* gallium zinc oxide (amorphous, 1 Ga per 1 Zn), Ga atom (bonded to 4 O; 3.54 Å from the defect) at interstitial H (charge +1; as a hydroxyl; nearest metals Ga at 2.4 Å, Zn at 2.6 Å, Ga at 2.7 Å, Zn at 2.9 Å and Ga at 3.1 Å): r²SCAN (remark: not checked against measurements; a learned potential made the glass; without the cell's charged background, about 0.2 eV higher per unit of positive charge; with the core hole its sign may differ) Ga 1s binding energy shift without final-state effects, relative to the Ga average in the defect-free film 0.10 eV, Ga 1s binding energy shift in the initial-state approximation, relative to the same atom without the defect 0.03 eV